Computed values

We ran GGA-PBEsol on the (100) surface of YSc4AlN6 in C2/m (9.5 Å film) and found that its EA is 2.89 eV.

We ran DFT-LDA on TiPt$_{2}$SSe$_{5}$ in P3m1 and found that its mean density of states in a window of roughly ±0.4 eV centred on E$_{F}$ is 0.271 states/eV per atom.

When SrMg$_{2}$Sn$_{4}$ in P-1 is calculated with HSEsol, the mean density of states in a window of roughly ±0.4 eV centred on E$_{F}$ is 0.310 states/eV per atom.

We ran mTASK on Ge substituting for O in rock-salt CaO in Fm-3m (1 in 27) and found that its theoretical gap between the highest occupied and lowest unoccupied levels is 0.000 eV.